First-principles data

Sr₄InBi (space group Pmmn, #59) by DFT (r2SCAN) → electric field gradient (EFG) V_zz at indium nuclei 2.53 ×10²¹ V/m², η of the EFG at In 0.32, absolute value of the nuclear quadrupole coupling constant of indium 47.2 MHz, highest In NQR frequency 7.80 MHz, electric field gradient (EFG) V_zz at bismuth nuclei 10.3 ×10²¹ V/m², η of the EFG at Bi 0.30
Ag₄Zn₅Al₂ (space group P2/m, #10) by DFT (r2SCAN) → electric field gradient (EFG) V_zz at aluminum nuclei -0.73 ×10²¹ V/m², η of the EFG at Al 0.32, absolute value of the nuclear quadrupole coupling constant of aluminum 2.60 MHz, highest Al NQR frequency 0.766 MHz
MnAlGe (space group Pnma, #62) by DFT (r2SCAN) → electric field gradient (EFG) V_zz at manganese nuclei -3.05 ×10²¹ V/m², η of the EFG at Mn 0.48, absolute value of the nuclear quadrupole coupling constant of manganese 24.3 MHz, highest Mn NQR frequency 7.01 MHz, electric field gradient (EFG) V_zz at aluminum nuclei 1.69 ×10²¹ V/m², η of the EFG at Al 0.17
CsSmCdSe3 (space group Cmcm) by r2SCAN+rVV10 → electric field gradient (EFG) V_zz at cesium nuclei 4.37 ×10²¹ V/m², η of the EFG at Cs 0.19, absolute value of the nuclear quadrupole coupling constant of cesium 0.363 MHz, highest Cs NQR frequency 0.077 MHz, electric field gradient (EFG) V_zz at cadmium nuclei -7.21 ×10²¹ V/m², η of the EFG at Cd 0.06